Simulation summary

According to ωB97M-V//ωB97X-D3(BJ), the gas-phase abstraction MoHCp(CO)3 + Cl → MoCp(CO)3 + HCl (remark: this method missed its lab check on transition metals' reaction enthalpies) has a molar reaction enthalpy ΔrH at T = 298 K of -147.2 kJ mol⁻¹, a free enthalpy of reaction ΔrG at 100 °C and 1 bar of -160.7 kJ mol⁻¹, a free enthalpy of reaction ΔrG at 200 °C and 1 bar of -164.1 kJ mol⁻¹, a free enthalpy of reaction ΔrG at 300 °C and 1 bar of -167.3 kJ mol⁻¹ and a free enthalpy of reaction ΔrG at 400 °C and 1 bar of -170.3 kJ mol⁻¹.

According to PBE0-D3(BJ)//ωB97X-D3(BJ), the gas-phase addition Mo((CH3)3CN)2Cl2 + BH3 → MoH(BH2NC(CH3)3)((CH3)3CN)Cl2 (remark: not checked against measurements; a species has a lower, rearranged form) has a molar reaction enthalpy ΔrH at T = 298 K of -99.9 kJ mol⁻¹.

At the PBE0-D3(BJ)//ωB97X-D3(BJ) level, the gas-phase ligand exchange WH2Cp2 + SiCl4 → WHCp2Cl + SiHCl3 (remark: not checked against measurements) shows a molar reaction enthalpy ΔrH at T = 298 K of 22.3 kJ mol⁻¹.

At the r2SCAN-D4//ωB97X-D3(BJ) level, the insertion reaction RuCl2(CO)3 + SiCl2 → Ru(SiCl3)Cl(CO)3 in the gas phase (remark: the same calculation in ωB97M-V missed its lab check on transition metals' reaction enthalpies) shows a molar reaction enthalpy ΔrH at T = 298 K of -285.6 kJ mol⁻¹.

According to PBE0-D3(BJ)//ωB97X-D3(BJ), the SiCl(CH2)(CH3)2 + CH4 abstraction channel of the gas-phase SiCl(CH3)3 + CH3 reaction has a molar reaction enthalpy ΔrH at T = 298 K of -12.9 kJ mol⁻¹.

According to ωB97M-V//ωB97X-D3(BJ), the gas-phase protolysis MoO2I2 + (CH3)3CNH2 → MoO2((CH3)3CNH)I + HI (remark: this method missed its lab check on transition metals' reaction enthalpies) has a molar reaction enthalpy ΔrH at T = 298 K of 10.7 kJ mol⁻¹, a free enthalpy of reaction ΔrG at 100 °C and 1 bar of 20.0 kJ mol⁻¹, a free enthalpy of reaction ΔrG at 200 °C and 1 bar of 22.8 kJ mol⁻¹, a free enthalpy of reaction ΔrG at 300 °C and 1 bar of 25.5 kJ mol⁻¹ and a free enthalpy of reaction ΔrG at 400 °C and 1 bar of 28.1 kJ mol⁻¹.

According to r2SCAN-D4//ωB97X-D3(BJ), the gas-phase ligand exchange Ni(acac)2 + SiH(CH3)3 → NiH(acac) + Si(CH3)3(OC(CH3)(CHC(CH3)(O))) (acac: acetylacetonate) (remark: not checked against measurements; a ground state's spin is unsure) has a molar reaction enthalpy ΔrH at T = 298 K of 126.3 kJ mol⁻¹.

At the PW6B95-D3(BJ)//ωB97X-D3(BJ) level, the gas-phase ligand exchange W((CH3)3CN)2(N(CH3)2)2 + SiH2Cl2 → W((CH3)3CN)2(N(CH3)2)Cl + SiH2ClN(CH3)2 (remark: not checked against measurements) shows a molar reaction enthalpy ΔrH at T = 298 K of -48.6 kJ mol⁻¹.

At the ωB97M-V//ωB97X-D3(BJ) level, the gas-phase formation of GeBrCl3 and BBr2Cl from GeCl4 and BBr3 via ligand exchange (remark: not checked against measurements) shows a molar reaction enthalpy ΔrH at T = 298 K of -18.1 kJ mol⁻¹, a free enthalpy of reaction ΔrG at 100 °C and 1 bar of -25.5 kJ mol⁻¹, a free enthalpy of reaction ΔrG at 200 °C and 1 bar of -27.4 kJ mol⁻¹, a free enthalpy of reaction ΔrG at 300 °C and 1 bar of -29.3 kJ mol⁻¹ and a free enthalpy of reaction ΔrG at 400 °C and 1 bar of -31.2 kJ mol⁻¹.

According to r2SCAN-D4//ωB97X-D3(BJ), the gas-phase conversion of SiCl2(OH)2 to SiCl(OH)3 via protonolysis by H2O with release of HCl has a molar reaction enthalpy ΔrH at T = 298 K of -19.6 kJ mol⁻¹.

At the PBE0-D3(BJ)//ωB97X-D3(BJ) level, the gas-phase protolysis TiCpCl2F + HF → TiCpClF2 + HCl (remark: the same calculation in ωB97M-V missed its lab check on transition metals' reaction enthalpies) shows a molar reaction enthalpy ΔrH at T = 298 K of -13.1 kJ mol⁻¹.

At the r2SCAN-D4//ωB97X-D3(BJ) level, the gas-phase insertion AlH(CH3)2 + SiHCl → AlH(SiHClCH3)(CH3) (remark: an atom bridges the metal and another atom in the product) shows a molar reaction enthalpy ΔrH at T = 298 K of -209.0 kJ mol⁻¹.

At the PW6B95-D3(BJ)//ωB97X-D3(BJ) level, the gas-phase ligand-exchange reaction Ni(acac)2 + SiCl4 → Ni(acac)Cl + SiCl3OC(CH3)(CHC(CH3)(O)) (acac: acetylacetonate) (remark: not checked against measurements; a ground state's spin is unsure) shows a molar reaction enthalpy ΔrH at T = 298 K of 44.2 kJ mol⁻¹.

According to ωB97M-V//ωB97X-D3(BJ), the gas-phase ligand exchange MoO2I2 + TiCl4 → MoO2ClI + TiCl3I (remark: not checked against measurements) has a molar reaction enthalpy ΔrH at T = 298 K of 12.6 kJ mol⁻¹, a free enthalpy of reaction ΔrG at 100 °C and 1 bar of 6.2 kJ mol⁻¹, a free enthalpy of reaction ΔrG at 200 °C and 1 bar of 4.7 kJ mol⁻¹, a free enthalpy of reaction ΔrG at 300 °C and 1 bar of 3.1 kJ mol⁻¹ and a free enthalpy of reaction ΔrG at 400 °C and 1 bar of 1.6 kJ mol⁻¹.

According to ωB97M-V//ωB97X-D3(BJ), the gas-phase abstraction TaBr5 + GeH3 → TaBr4 + GeH3Br (remark: this method missed its lab check on transition metals' reaction enthalpies; strong spin-orbit coupling is left out) has a molar reaction enthalpy ΔrH at T = 298 K of -93.0 kJ mol⁻¹, a free enthalpy of reaction ΔrG at 100 °C and 1 bar of -99.0 kJ mol⁻¹, a free enthalpy of reaction ΔrG at 200 °C and 1 bar of -100.4 kJ mol⁻¹, a free enthalpy of reaction ΔrG at 300 °C and 1 bar of -101.6 kJ mol⁻¹ and a free enthalpy of reaction ΔrG at 400 °C and 1 bar of -102.7 kJ mol⁻¹.

According to ωB97M-V//ωB97X-D3(BJ), the gas-phase formation of RuHCl3 and SiCl(CH3)3 from RuCl4 and SiH(CH3)3 via ligand exchange (remark: not checked against measurements; a ground state's spin is unsure) has a molar reaction enthalpy ΔrH at T = 298 K of -102.5 kJ mol⁻¹, a free enthalpy of reaction ΔrG at 100 °C and 1 bar of -106.0 kJ mol⁻¹, a free enthalpy of reaction ΔrG at 200 °C and 1 bar of -107.4 kJ mol⁻¹, a free enthalpy of reaction ΔrG at 300 °C and 1 bar of -109.0 kJ mol⁻¹ and a free enthalpy of reaction ΔrG at 400 °C and 1 bar of -110.6 kJ mol⁻¹.

At the ωB97M-V//ωB97X-D3(BJ) level, the gas-phase ligand exchange Sc(Me-amd)Cp2 + SiH2Cl2 → ScCp2Cl + SiH2ClN(C(CH3)(NCH3))(CH3) (Me-amd: N,N'-dimethylacetamidinate) (remark: not checked against measurements) shows a molar reaction enthalpy ΔrH at T = 298 K of -2.5 kJ mol⁻¹, a free enthalpy of reaction ΔrG at 100 °C and 1 bar of -7.1 kJ mol⁻¹, a free enthalpy of reaction ΔrG at 200 °C and 1 bar of -8.7 kJ mol⁻¹, a free enthalpy of reaction ΔrG at 300 °C and 1 bar of -10.3 kJ mol⁻¹ and a free enthalpy of reaction ΔrG at 400 °C and 1 bar of -11.9 kJ mol⁻¹.

At the ωB97M-V//ωB97X-D3(BJ) level, the SiHI2 + HF abstraction channel of the gas-phase F + SiH2I2 reaction shows a molar reaction enthalpy ΔrH at T = 298 K of -193.8 kJ mol⁻¹, a free enthalpy of reaction ΔrG at 100 °C and 1 bar of -202.9 kJ mol⁻¹, a free enthalpy of reaction ΔrG at 200 °C and 1 bar of -205.3 kJ mol⁻¹, a free enthalpy of reaction ΔrG at 300 °C and 1 bar of -207.6 kJ mol⁻¹ and a free enthalpy of reaction ΔrG at 400 °C and 1 bar of -209.8 kJ mol⁻¹.

According to ωB97M-V//ωB97X-D3(BJ), the gas-phase conversion of TiI4 to Ti(CH3CH2O)I3 via protonolysis by CH3CH2OH with release of HI (remark: this method missed its lab check on transition metals' reaction enthalpies) has a molar reaction enthalpy ΔrH at T = 298 K of -42.5 kJ mol⁻¹, a free enthalpy of reaction ΔrG at 100 °C and 1 bar of -45.7 kJ mol⁻¹, a free enthalpy of reaction ΔrG at 200 °C and 1 bar of -46.2 kJ mol⁻¹, a free enthalpy of reaction ΔrG at 300 °C and 1 bar of -46.8 kJ mol⁻¹ and a free enthalpy of reaction ΔrG at 400 °C and 1 bar of -47.4 kJ mol⁻¹.

At the ωB97M-V//ωB97X-D3(BJ) level, the gas-phase conversion of GeCl3NH2 to GeCl2(NH2)2 via protonolysis by NH3 with release of HCl shows a molar reaction enthalpy ΔrH at T = 298 K of 37.1 kJ mol⁻¹, a free enthalpy of reaction ΔrG at 100 °C and 1 bar of 39.7 kJ mol⁻¹, a free enthalpy of reaction ΔrG at 200 °C and 1 bar of 39.9 kJ mol⁻¹, a free enthalpy of reaction ΔrG at 300 °C and 1 bar of 40.0 kJ mol⁻¹ and a free enthalpy of reaction ΔrG at 400 °C and 1 bar of 39.8 kJ mol⁻¹.

At the r2SCAN-D4//ωB97X-D3(BJ) level, the gas-phase protolysis Pt(CH3)2Cp(OH) + H2O → Pt(CH3)Cp(OH)2 + CH4 (remark: the same calculation in ωB97M-V missed its lab check on transition metals' reaction enthalpies) shows a molar reaction enthalpy ΔrH at T = 298 K of 17.2 kJ mol⁻¹.

According to PW6B95-D3(BJ)//ωB97X-D3(BJ), the GeCl + GeH3Cl abstraction channel of the gas-phase GeCl2 + GeH3 reaction has a molar reaction enthalpy ΔrH at T = 298 K of 0.9 kJ mol⁻¹.

At the ωB97M-V//ωB97X-D3(BJ) level, the gas-phase ligand exchange Ni(acac)2 + Al(CH3)3 → Ni(acac)(CH3) + Al(acac)(CH3)2 (acac: acetylacetonate) (remark: not checked against measurements; a ground state's spin is unsure) shows a molar reaction enthalpy ΔrH at T = 298 K of -69.7 kJ mol⁻¹, a free enthalpy of reaction ΔrG at 100 °C and 1 bar of -70.8 kJ mol⁻¹, a free enthalpy of reaction ΔrG at 200 °C and 1 bar of -71.8 kJ mol⁻¹, a free enthalpy of reaction ΔrG at 300 °C and 1 bar of -72.9 kJ mol⁻¹ and a free enthalpy of reaction ΔrG at 400 °C and 1 bar of -74.1 kJ mol⁻¹.

At the r2SCAN-D4//ωB97X-D3(BJ) level, the gas-phase conversion of SiH3F to SiH4 via protonolysis by H2 with release of HF shows a molar reaction enthalpy ΔrH at T = 298 K of 117.8 kJ mol⁻¹.

At the ωB97M-V//ωB97X-D3(BJ) level, the gas-phase reaction Ru(cyclo[CHCHCHCHN])(EtCp) + SiH(OSiH3)3 → RuH(cyclo[CHCHCHCHN]) + Si(OSiH3)3(cyclo[C(CH2CH3)CHCHCHCH]) (second reactant: a molecular model of a hydride; surface modeled: silica) (remark: not checked against measurements) shows a molar reaction enthalpy ΔrH at T = 298 K of 331.6 kJ mol⁻¹, a free enthalpy of reaction ΔrG at 100 °C and 1 bar of 326.0 kJ mol⁻¹, a free enthalpy of reaction ΔrG at 200 °C and 1 bar of 324.4 kJ mol⁻¹, a free enthalpy of reaction ΔrG at 300 °C and 1 bar of 322.7 kJ mol⁻¹ and a free enthalpy of reaction ΔrG at 400 °C and 1 bar of 320.9 kJ mol⁻¹.

According to r2SCAN-D4//ωB97X-D3(BJ), the gas-phase abstraction MoCp2Cl2 + SiH3 → MoCp2Cl + SiH3Cl (remark: the same calculation in ωB97M-V missed its lab check on transition metals' reaction enthalpies) has a molar reaction enthalpy ΔrH at T = 298 K of -152.9 kJ mol⁻¹.

According to r2SCAN-D4//ωB97X-D3(BJ), the gas-phase abstraction Co(Me-amd)2 + OH → Co(CH3NC(CH3)NCH2)(Me-amd) + H2O (Me-amd: N,N'-dimethylacetamidinate) (remark: the same calculation in ωB97M-V missed its lab check on transition metals' reaction enthalpies; spin-contaminated) has a molar reaction enthalpy ΔrH at T = 298 K of -166.1 kJ mol⁻¹.

According to PW6B95-D3(BJ)//ωB97X-D3(BJ), the vapor-phase oxidative addition (OA) step RhCl(CO) + H2S → RhH(SH)Cl(CO) (remark: the same calculation in ωB97M-V missed its lab check on transition metals' reaction enthalpies) has a molar reaction enthalpy ΔrH at T = 298 K of -99.7 kJ mol⁻¹.

At the PBE0-D3(BJ)//ωB97X-D3(BJ) level, the gas-phase silylation Cu(P(CH3)3)(acac) + Si2H6 → Cu(P(CH3)3)(SiH3) + SiH3OC(CH3)(CHC(CH3)(O)) (acac: acetylacetonate) (remark: not checked against measurements) shows a molar reaction enthalpy ΔrH at T = 298 K of 47.7 kJ mol⁻¹.

At the CCSD(T)//ωB97X-D3(BJ) level, the insertion reaction RhH(CO)4 + SiCl2 → Rh(SiHCl2)(CO)4 in the gas phase (remark: the same calculation in ωB97M-V missed its lab check on transition metals' reaction enthalpies) shows a molar reaction enthalpy ΔrH at T = 298 K of -198.1 kJ mol⁻¹.

At the PBE0-D3(BJ)//ωB97X-D3(BJ) level, the gas-phase ligand exchange RhCl(CO)2 + BBr3 → RhBr(CO)2 + BBr2Cl (remark: not checked against measurements) shows a molar reaction enthalpy ΔrH at T = 298 K of -29.4 kJ mol⁻¹.

At the r2SCAN-D4//ωB97X-D3(BJ) level, the gas-phase formation of Ta(SiCl3)I4 and SiCl3I from TaI5 and Si2Cl6 by silylation (remark: not checked against measurements; an atom bridges the metal and another atom in the product) shows a molar reaction enthalpy ΔrH at T = 298 K of 38.9 kJ mol⁻¹.